Fe2Se3 (Imm2) by r²SCAN -> density ρ 4.73 g/cm3, cohesion energy 3.70 eV per atom
Y2ZnNiSe5 (P1) by r2SCAN+rVV10 -> density ρ 5.12 g/cm3, signed distance to the hull of all other phases (positive above) 58 meV/atom, cohesion energy 4.62 eV per atom, total DOS at the Fermi energy 0.06 per eV per atom
MgIn (I4<sub>1</sub>/a, #88) by r²SCAN -> density ρ 4.83 g/cm3, cohesion energy 2.15 eV per atom, total DOS at the Fermi energy 0.326 per eV per atom
HfTiO4 (P21/c) by r2SCAN+U -> density ρ 7.42 g/cm3 [experiment: HfTiO4 (Pbcn): density 7.21 g/cm³]
CuGaGe<sub>2</sub>P<sub>4</sub> (P-42c, #112), no spin by r2SCAN+rVV10 -> density ρ 4.35 g/cm3, cohesion energy 3.92 eV per atom
LaZnSiSb (Cmcm, #63) by r2SCAN+rVV10 -> density ρ 6.44 g/cm3, signed distance to the hull of all other phases (positive above) 99 meV/atom, cohesion energy 4.06 eV per atom, total DOS at the Fermi energy 0.35 per eV per atom
Y<sub>2</sub>Mn<sub>3</sub>P<sub>4</sub> (P6<sub>3</sub>/mmc, #194) by r2SCAN+rVV10 -> density ρ 5.02 g/cm3, signed distance to the hull of all other phases (positive above) 86 meV/atom, cohesion energy 4.78 eV per atom, total DOS at the Fermi energy 0.19 per eV per atom
In2WN4 (I-42d) by r²SCAN -> density ρ 7.31 g/cm3, cohesion energy 4.74 eV per atom